Simulation summary

We ran vdW-DF-C09 on TiFeIrGa (space group F-43m) and found that its atomic volume is 13 Å3/atom.
When Y2ZnAl (space group Amm2) is calculated with vdW-DF3-opt1, the atomic volume is 23 Å3/atom.
We ran SevenNet-l3i5 (machine-learned potential) on KNaLi2Se2 (space group P4mm) and found that its atomic volume is 23 Å3/atom.
We ran DFT (LDA) on Sc4GeSe2Te (space group P2/m) and found that its atomic volume is 20 Å3/atom.
We ran GAM on Al5N2As3 (space group R3m) and found that its atomic volume is 18 Å3/atom.
We ran PET-MAD-S 1.6 (machine-learned potential) on Rb2NbSeCl5 (space group I4mm) (pressurized to 2 GPa) and found that its atomic volume is 26 Å3/atom.
When MoN2 (space group P-6m2) (at 4 GPa) is calculated with PET-MAD-S 1.6 (machine-learned potential), the atomic volume is 9 Å3/atom.
When HgSnBiAs (space group I212121) is calculated with PET-OMAD-S (machine-learned potential), the atomic volume is 32 Å3/atom.